Computed values

At the HSE level, Al2GaInP2Sb2 (No. 3) (biaxial ε∥ = -1.2%, (001) plane) shows a calculated band gap of 0.99 eV.

At the HSE level, Pb3Hf2SnO9 (P3m1) (on the lattice of Pb3Hf2TiO9) shows a calculated band gap of 4.15 eV.

At the OFR2 level, ZnPd3 (No. 139) shows a calculated band gap of 0.00 eV.

According to TASK, silver tungsten sulfide (Ag2WS4) (No. 121) (+3% uniaxial strain parallel to [100]) has a calculated band gap of 1.55 eV.

According to optPBE-vdW, Ca2PtAuP2 (P-6m2) has a calculated band gap of 0.00 eV.

According to HSE, GaInB2N4 (No. 121) (uniaxial ε_[001] = +1.6%, ε⊥ = 0) has a calculated band gap of 3.12 eV.

According to HSE, SnBiO2Br (I4mm) has a calculated band gap of 2.23 eV.

At the RS-DDH+SOC level, MgZn4Se3Te2 (R3m) (+1% biaxial strain in the (0001) plane) shows a calculated band gap of 1.35 eV.